First-principles data

compound  space group  system  theory  remark  result
Ru  P63/mmc  (4-1-30) surface, unreconstructed, terrace ending in a close pair of planes, vicinal to (10-10), lowest-energy edge termination in PBEsol, whose least coordinated atom is Ru with 7 neighbours  r²SCAN+rVV10 on rescaled PBEsol geometries  not checked against measurements; run without spin, though a magnetic state lies lower  specific surface energy 3.87 J/m²
a Si dangling bond (backed by three O) near the interface of SiO2 on Si(001) (model 3)  -  3.6 Å into the amorphous SiO2 from interface 2, total charge 0, reaction: Si-H + HF → Si-F + H2  HSE06  one path at one site in one model; not checked against measurements  E_rel of the initial state (ref. charge-neutral passivated site alone and free HF) -0.32 eV; final-state energy relative to the isolated neutral passivated site and gas-phase HF -1.16 eV; ΔE_rxn (separated reactants → separated products) -1.29 eV